{"compound": "a free-standing (-111) film of 6 cation layers cut from monoclinic (P21/c) ZrO2", "system": "bare, doped with 1 Be for Zr and 1 O vacancy per 44 Å² cell, dopants in the second cation layer", "method": "LDA on r²SCAN+rVV10 geometries", "remark": "the same calculation in r2SCAN+rVV10 missed its lab check; includes a lasting rearrangement of the host; includes a move of the O vacancy to the surface", "Be segregation energy from the middle of the slab, negative values favourable [eV per Be]": -0.860}
{"compound": "near-interfacial nitrogen vacancy in the Al2SiO5/GaN(0001) system", "system": "1.5 Å into the GaN from interface 1, the Ga face, (0001), of GaN against Al2SiO5, at a site bonded to 4 Ga, Fermi level at the VBM of GaN, against N2 molecules", "method": "HSE", "remark": "one site in one model; a charge may be bound only by the small cell; not checked against measurements", "defect formation energy in charge state -2 [eV]": 11.10}
{"compound": "amorphous In-Ga mixed oxide with a molar In-to-Ga ratio of 1:5", "system": "O atom (bonded to 1 In and 2 Ga; 2.76 Å from the defect) at an O vacancy (charge +2; the missing O was bonded to 1 In and 2 Ga; nearest metals Ga at 2.1 Å, Ga at 2.4 Å, In at 2.5 Å, Ga at 3.6 Å and Ga at 3.6 Å)", "method": "LAK on r²SCAN geometries", "remark": "such values missed their lab check; a learned potential made the glass; includes a lasting rearrangement of the glass", "oxygen-17 quadrupolar coupling C_Q [MHz]": 4.88}
{"compound": "acac adsorbed on Al-terminated NiAl(100)", "system": "acac: acetylacetonate", "method": "rev-vdW-DF2", "nearest surface Al distance from adsorbate C [angstrom]": 2.00, "nearest surface Al distance from adsorbate O [angstrom]": 1.82, "longest intra-adsorbate C-C bond length [angstrom]": 1.57, "length of the longest C-O bond within the adsorbed species [angstrom]": 1.55}
{"compound": "α-cristobalite SiO2(101) surface with 4.9 single silanols/nm²", "system": "etch step (*O)3SiF + H2O(g) → (*O)2SiF(OH) + *OH (H2O breaking the Si-O back bond; biaxially strained by -4%), 1.50 nm² surface cell", "method": "r²SCAN+rVV10", "ΔE_ZPE, adsorbed reactant to TS [eV]": -0.09, "ZPE correction to the transition-state energy relative to the separated reactants [eV]": 0.00, "zero-point vibrational energy (ZPVE) correction to the pre-reaction adsorption energy [eV]": 0.1, "ZPE correction to the reaction energy (separated reactants → product) [eV]": 0.08}
{"compound": "Ru2Al3", "space_group": "No. 139", "system": "interstitial He (He_i), He at its preferred site, with 2 Ru in its coordination shell", "method": "r²SCAN", "q_Bader(He) [e]": -0.15, "volume of the He atom's Bader basin [Å^3]": 3.9}
{"compound": "non-crystalline Nb2O5", "system": "reaction Nb-O + CH3OH → Nb-OCH3 + H-O of one molecule with one Nb-O bond, for cleavage of one 3.39 Å bond selected for a low transition-state energy, where the attacked Nb has 5 O neighbors and the departing O has 2 Nb neighbors, with angles of 113° and 134° to the bond at that O", "method": "PBE0-D3(BJ) on r²SCAN+rVV10 geometries", "remark": "the same calculation in r2SCAN+rVV10 missed its lab check on reaction energies; a learned potential made the glass; other bonds change too; the search is unsure in glasses with a metal; the attacked bond doesn't fully break; counted from a lower form of the glass", "ΔE_rxn (vs. free molecule + empty glass, negative = favourable) [eV]": -0.44}
{"compound": "diamond cubic Si", "system": "Au–Se defect pair (Au_Si–Se_Si), charge +2, spin 1/2, about Cs symmetry, nucleus: Si with 4 Si at 2.34 to 2.37 Å, 6.08 Å from the atom with the most spin, mean of 2 alike", "method": "r²SCAN on HSE06 geometries", "remark": "the isotropic part lacks core polarization", "Si-29 contact hyperfine constant [MHz]": -17.0, "A_dip(²⁹Si) (A∥ = A_iso + 2A_dip) [MHz]": -4.54}